ωB97M-V//ωB97X-D3(BJ) gives gaseous SeMe(OSiMe3) (name: methyl(trimethylsiloxo)selenium) a proportion of Se 4p character in the extra electron's orbital in the optimised anion structure of 53 %, a proportion of O 2p character in the extra electron's orbital in the optimised anion structure of 38 % and an RMS radius of the excess-electron orbital in the relaxed anion of 2.0 Å.